First-principles data

Calculations on the etch step (*N)2(*NH)SiCl + HF(g) + H2O(g) → (*N)2SiClF···*NH2 + H2O(g) (HF adding across the Si-N back bond (to *NH), with H2O as the proton's relay) on (0001) surface of β-Si3N4 terminated by NH2 (6.0 nm⁻²) and NH (6.0 nm⁻²) (computational cell spanning 1.50 nm² in the surface plane) with HSE06-D3(BJ)//r2SCAN+rVV10 yield a calculated pre-reaction bandgap of the thin slab with surface states of 4.36 eV, an energy of the highest occupied state of the initial slab, referenced to vacuum of -5.13 eV and a lowest unoccupied level of the slab relative to the vacuum level before reaction of -0.77 eV.
With HSE06-D3(BJ)//r2SCAN+rVV10, we obtain for the reaction O-H* + O-Zr(C5H5)(NMe2)2* → (O)2Zr(C5H5)(NMe2)* + HNMe2 (later ligand exchange; following O-H* + ZrCp(NMe2)3 → O-Zr(C5H5)(NMe2)2* + HNMe2; the grafted Zr is bonded to one O of the surface) on Si(100)-(2×1), with one OH and one H on each dimer, and every OH on the same side of the row (1.18 nm² cell) (remark: its k-points omit Γ, so the gap may be too wide; may be largely strain) a calculated thin-slab band gap including surface states after the reaction and removal of any gaseous product of 1.97 eV, a vacuum-referenced highest occupied level of the reacted slab once any volatile product has desorbed of -4.73 eV and a vacuum-referenced LUMO level of the slab after the step and desorption of any gaseous product of -2.77 eV.
Calculations on the etch step (*O)2TiF2 + HF(g) + H2O(g) → (*O)TiF3 + *OH + H2O(g) (HF breaking the Ti-O back bond, with H2O as the proton's relay; once the site has reacted with 1 HF; Ti in place of the reacting Si atom; the site also has a dative bond to *OH) on (101)-oriented α-cristobalite SiO2 with 4.9 single surface silanol groups per square nanometer (computational cell spanning 1.63 nm² in the surface plane) with r2SCAN+rVV10 (remark: the path runs on past a lower adduct) yield a calculated thin-slab band gap including surface states after the reaction step and removal of any gaseous product of 3.73 eV.